formula	symmetry	case	measured	functional	remark	result
W2IrCo	I4/mmm, No. 139	-	-	MACE-MPA-0 (machine-learned potential)	-	volume 14 Å³ per atom
anti-CdI2-type Ti2O	P-3m1	+2% uniaxial strain along [1-100]	-	PBEsol	-	volume 12 Å³ per atom
CsRbInGaO4	I-4, No. 82	at 9 GPa	-	r2SCAN	doubtful: two programs disagree under PBEsol	birefringence (extraordinary less ordinary index) -0.059
Mg3BN3	P4/mmm	at 10 GPa	-	r2SCAN	-	calculated smallest direct gap 0.782 eV
LiTlI2	Cmcm, No. 63	-	-	LDA	-	energy of formation -1.1 eV per atom
Mg2SnGeN4	Pmn21	-	-	PBEsol	-	lowest optical phonon at the zone centre (negative if imaginary) 101.5 cm⁻¹; mean electronic relative permittivity 5.675; long-wavelength refractive index (mean over directions) 2.382
Y2CuGa	Fm-3m	-	-	LAK	doubtful: it includes the strain energy of another functional's geometry	energy of formation -0.5 eV per atom
K2Ag2ThS4	C2/m, No. 12	-0.8% uniaxial strain along [100]	-	PBEsol	-	calculated band gap 1.5 eV
GaAlSb2	P2/m, No. 10	-	-	M06-2X	doubtful	calculated band gap 2.3 eV
SrNiGaGe2	I4mm, No. 107	-	-	PBEsol	-	lowest optical phonon at the zone centre (negative if imaginary) 89.56 cm⁻¹; resistivity from phonons at 300 K (in the basal plane) 18.59 μΩ cm; resistivity from phonons at 300 K (along c) 14.27 μΩ cm; electron-phonon coupling constant λ 0.281; electrons' mean free path at 300 K 12.05 nm
Cd2SeTe	I-42d, No. 122	at 0.5 GPa	-	SevenNet-0+D3(BJ) (machine-learned potential)	-	volume 31 Å³ per atom
MgMnPt2	Pmmm, No. 47	+2.25% uniaxial strain along [110]	-	HSE06	-	calculated band gap 0.0 eV
In2Al3As2Sb3	R3m, No. 160	-	-	optB86b-vdW	-	calculated band gap 0.1 eV
corundum-type manganese sesquioxide	-	-	Mn2O3 (ζ, perovskite, P-1): band gap = 0.45 eV (direct)	PBEsol	-	calculated band gap 0.0 eV
Ti4Pt4In2BiSb	I-4	+4.5% uniaxial strain along [110]	-	r2SCAN	-	lattice constant c 12.27 Å; density 10.35 g/cm³; mean distance to the nearest neighbour 2.662 Å; shortest distance from Sb to its first shell of neighbours 2.663 Å; longest distance from Sb to its first shell of neighbours 2.695 Å; mean transverse strain -1.317 %
zirconium monogermanide	F-43m, No. 216	-	-	HSE06	doubtful: it includes the strain energy of another functional's geometry	energy of formation 0.2 eV per atom